Calculated properties

Y-Pd-Cu-Ag compound YPd$_{2}$Cu$_{2}$Ag [Imm2] by r2SCAN meta-GGA -> average volume per atom 16.2 A^3/atom
aluminum tin oxide Al$_{4}$SnO$_{7}$ [C2/c] by r2SCAN+rVV10 -> average volume per atom 12.9 A^3/atom
Cs7 Ge4 Hg4 Sr1 Te16 [P1] by HSEsol -> average volume per atom 35.8 A^3/atom
Ca-Zn-Al compound Ca$_{2}$Zn$_{16}$Al [R3m] by r2SCAN meta-GGA -> average volume per atom 15.9 A^3/atom